## MnGeTe3 [R-3]
HSE06 results
total magnetic moment per atom: 0.80 Bohr magnetons per atom

## MnFe2PdNi2, (110) film, about 7 Å thick (on the ordered crystal's own axes), with Co for the outermost Mn
PBEsol results
total magnetic moment per atom: 1.62 Bohr magnetons per atom

## monoclinic Sr2CuF8 [C2/m]
r2SCAN0 results
total magnetic moment per atom: 0.09 Bohr magnetons per atom

## AgSnMnTe3 [P21/m], (100) surface, 15.1 Å film
HSE06 results
total magnetic moment per atom: 0.67 Bohr magnetons per atom